Formula	System	Theory	Remark	Result
RuH(PF3)3* → Ru(PF3)3* + H* on Ru(0001)	-	r2SCAN+rVV10//rev-vdW-DF2	this method puts whole depositions too far uphill	reaction energy (each species adsorbed separately) -0.17 eV
reaction MoCp2* + O* → Mo(Cp)* + cyclo[CH(O)CHCHCHCH]* on Mo(111)	-	r2SCAN+rVV10//rev-vdW-DF2	this method puts whole depositions too far uphill	reaction energy (each species adsorbed separately) 0.83 eV
OH-terminated α-cristobalite SiO2(101), 4.9 single SiOH/nm²	reaction O-SiMe2(NMe2)* → O-SiHMe2* + MeN=CH2 (β-hydride elimination; following O-H* + SiMe2(NMe2)2 → O-SiMe2(NMe2)* + HNMe2; the grafted Si is bonded to one O of the surface), 1.63 nm² supercell	ωB97M-V//r2SCAN+rVV10 with a CCSD(T) cluster correction	not checked against measurements	reaction energy (to the separated products) 2.29 eV; reaction energy (to the adsorbed products, before desorption) 2.03 eV; desorption energy of the gaseous product 0.27 eV
MgCl2 (10-14)	ligand transfer Cl* + H(Me2amd) → Me2amd* + HCl (Me2amd = N,N'-dimethylacetamidinate), which hands Me2amd to a top Mg atom (originally bonded to 5 Cl), 1.56 nm² supercell	HSE06-D3(BJ)//r2SCAN+rVV10	not checked against measurements; the product has a lower form	reaction energy (from the separated reactants to the separated products) 1.00 eV; desorption energy of the gaseous product 0.56 eV